Simulation summary

| Crystal | Space group | System | Method | Remark | Result |
|---|---|---|---|---|---|
| W2IrRu | No. 139 | - | PBEsol | - | θD from elastic constants 409.4 K |
| TiAgZnAl | No. 216 | - | rev-vdW-DF2 | - | electronic density of states near the Fermi level (within about 0.2 eV) 0.738 states/eV per atom; Fermi-surface average of vF 2.594 10⁵ m/s |
| Hf2NbSe2Te4 | No. 156 | +1.5% strain applied along the [11-20] axis | r2SCAN+D3(BJ)-ATM | - | cell volume per atom 28 Å³/atom |
| CdBiAs | No. 156 | - | r2SCAN | - | calculated band gap 0.0 eV |
| CaMn2P2 | P-3m1 | -1.5% uniaxial strain along [0001] | PBEsol | without LO-TO splitting | highest optical phonon frequency at Γ 407 cm^-1 |
| GaB3N3As | No. 160 | at the lattice parameters of AlB3N3As | LDA | - | electronic density of states near the Fermi level (within about 0.2 eV) 0.089 states/eV per atom |
| CdSnSeTe | No. 166 | - | PBEsol | - | bulk modulus B0 57 GPa |
| Na3BiSb2Te6 | No. 12 | - | LDA | doubtful: it includes the strain energy of another functional's geometry | alloy formation enthalpy from the R-3m parent compounds NaBiTe2 and NaSbTe2 0.743 meV/atom |
| ordered MoSi0.5Ge0.5 | No. 38 | - | PBEsol | - | electronic density of states near the Fermi level (within about 0.2 eV) 0.540 states/eV per atom; Hill-averaged shear modulus GH 101.3 GPa; Young's modulus (Voigt–Reuss–Hill average) 261.6 GPa; orientationally averaged unscreened plasma frequency 3.579 eV; orientation-averaged ρλ product 15.86 10⁻¹⁶ Ω m²; VRH Poisson's ratio 0.292 |
| BeGeN2 | No. 122 | - | HLE16 | - | direction-averaged hole mass mh (harmonic mean) 0.605 m_e |
| HfSn4S6Se4 | No. 156 | (0001) biaxial strain, ε = +0.75% | r2SCAN+D3(BJ) | - | energy difference ΔE with respect to the unstrained lattice 1.291 meV/atom; mean in-plane normal stress in the tension-positive convention 1.123 GPa |
| CsNa2InCl6 | No. 146 | - | LDA | - | electron effective mass 0.64 m_e |
| GaGeP | No. 156 | - | LDA | - | cell volume per atom 20 Å³/atom |
| HfZr4Se10 | P-3m1 | - | HSE06 | - | calculated band gap 1.0 eV |
| LiMgSeI | R3m | - | r2SCAN | - | calculated minimum direct energy gap 3.662 eV |
| CdHg3Te4 | R3m | - | r2SCAN+D4 | - | E_form -0.3 eV per atom |
| BaTa2O6 | P-31m | -0.8% biaxial strain in the (0001) plane | r2SCAN | - | (0001) out-of-plane strain 0.889 % |
| CaPbMo2O8 | No. 82 | - | GW (G0W0 from r2SCAN) | - | calculated band gap 4.8 eV |
| W2TaAl3 | Cmmm | - | OFR2 | - | E_form -0.1 eV per atom |
| Al2ZrO5 | No. 63 | (001) biaxial strain, ε = +0.5% | HSE06 | - | calculated band gap 6.4 eV |
| InRhPdZn | F-43m | - | optB88-vdW | - | electronic density of states near the Fermi level (within about 0.2 eV) 0.507 states/eV per atom; Fermi-surface average of vF 5.283 10⁵ m/s |
| Rb4ZnSb2 | No. 166 | - | PBEsol | - | lowest optical phonon frequency at Γ (imaginary shown as negative) 22.79 cm^-1 |
| Cd2InPN4 | No. 31 | - | r2SCAN | - | direction-averaged hole mass mh (harmonic mean) 1.089 m_e; largest normal-mode wavenumber at the simulation cell's Brillouin-zone center 903.1 cm^-1 |
| CuAu2AgIn | No. 156 | - | r2SCAN+rVV10 | - | electronic density of states near the Fermi level (within about 0.2 eV) 0.278 states/eV per atom |